Simulation summary

Compound, System, Method, Angle between two Hf–N bonds [degrees]
gaseous HfCp2(NH2)2, name: diamidobis(cyclopentadienyl)hafnium, ωB97X-D3(BJ), 105
gaseous HfF2(NMe2)2⁺, "doublet, cation of: bis(dimethylamido)difluorohafnium", ωB97X-D3(BJ), 95
gaseous HfF2(NMe2)2, name: bis(dimethylamido)difluorohafnium, ωB97X-D3(BJ), 106